DFT results

CH<sub>3</sub>NC(CH<sub>3</sub>)(O)NCH<sub>3</sub>* dissociation into CH<sub>3</sub>NC(CH<sub>3</sub>)O* and CH<sub>3</sub>N* on Ru(0001) | r2SCAN+rVV10//rev-vdW-DF2 (remark: the same calculation in rev-vdW-DF2 missed its lab check) | activation barrier from the adsorbed reactant: 0.29 eV
CH<sub>3</sub>CH<sub>2</sub>CH* dissociation to CH<sub>3</sub>CH<sub>2</sub>C* + H* at the (111) surface of iridium | RPBE//rev-vdW-DF2 (remark: the saddle is mainly another motion than the bond's breaking; the top lies below the separated reactants or products) | activation barrier from the adsorbed reactant: -0.02 eV